At the r²SCAN level, the Ca-Hf-Pd compound CaHf2Pd2 in I4/mmm shows a mass per unit volume of 9.91 g/cc, an energy relative to competing phases of -13 meV per atom, an E_coh of 5.21 eV/atom and a DOS at the Fermi level of 0.56 per eV per atom.

According to r²SCAN, the Nd-Tm-Mg compound Nd3Tm4Mg13 in Pmm2 has a mass per unit volume of 4.55 g/cc, an energy relative to competing phases of 39 meV per atom and a DOS at the Fermi level of 0.67 per eV per atom.

According to r²SCAN+rVV10, MgGaAlTe4 in I-4 has a mass per unit volume of 4.68 g/cc, an energy relative to competing phases of 0 meV per atom and an E_coh of 3.29 eV/atom.

According to GGA-PBEsol, the thorium rhodium carbide ThRhC2 in Amm2 has a mass per unit volume of 10.56 g/cc and a DOS at the Fermi level of 0.57 per eV per atom.

At the r²SCAN level, BaHfCo4P4 in P4/mmm shows a mass per unit volume of 7.43 g/cc, an energy relative to competing phases of 40 meV per atom, an E_coh of 4.92 eV/atom and a DOS at the Fermi level of 0.36 per eV per atom.

At the r²SCAN+rVV10 level, rock-salt YN in Fm-3m shows a mass per unit volume of 5.87 g/cc, an energy relative to competing phases of -345 meV per atom and an E_coh of 6.61 eV/atom. Measurements on it find a density of 5.89 g/cm³ (X-ray density) and a cohesive energy of 1197 kJ/mol (heats of formation).

According to r²SCAN, Y2Ru2I in P-6m2 has a mass per unit volume of 6.35 g/cc, an energy relative to competing phases of 67 meV per atom, an E_coh of 5.06 eV/atom and a DOS at the Fermi level of 0.55 per eV per atom.

According to r²SCAN, NaAgH2 in I-42d has a mass per unit volume of 4.22 g/cc, an energy relative to competing phases of 62 meV per atom and an E_coh of 2.24 eV/atom.

At the r²SCAN level, Ti2In2N in P-3m1 shows a mass per unit volume of 6.89 g/cc, an energy relative to competing phases of 123 meV per atom, an E_coh of 4.64 eV/atom and a DOS at the Fermi level of 0.84 per eV per atom.

At the r²SCAN+rVV10 level, Ba3Te4I2 in C2/c shows a mass per unit volume of 5.20 g/cc and an E_coh of 3.79 eV/atom.

At the rev-vdW-DF2 level, Ti2CF2 in R-3m shows a mass per unit volume of 4.23 g/cc, an energy relative to competing phases of -50 meV per atom and a DOS at the Fermi level of 0.42 per eV per atom.

According to r²SCAN, Gd2Ru2Al in C2/c has a mass per unit volume of 8.81 g/cc, an energy relative to competing phases of 10 meV per atom, an E_coh of 5.29 eV/atom and a DOS at the Fermi level of 0.61 per eV per atom.